Ti diffusion along the Σ13 (31-40)[0001] symmetric tilt grain boundary in hcp Ru / DFT-r2SCAN (remark: this method missed its lab check) / E_seg relative to the most stable bulk Ru site (negative = bound) -0.81 eV
Ti diffusion along the coincidence interface of Ru(0001) with Ti-terminated TiN(111), matched at 16:13 surface cells, rotated by 13.9°, TiN strained by 0.3% and 0.3% / DFT-r2SCAN (remark: this method missed its lab check; an idealized interface) / E_seg relative to the most stable bulk Ru site (negative = bound) -0.21 eV
N diffusion along the coincidence interface of Ru(0001) with O-terminated α-quartz SiO2(0001), 13:4 surface unit cells, twist angle 13.9°, in-plane strain in SiO2 of -0.9% and -0.9% / DFT-r2SCAN (remark: this method missed its lab check; an idealized interface; some host atoms leave their sites in the lowest form) / E_seg relative to the most stable bulk Ru site (negative = bound) -1.93 eV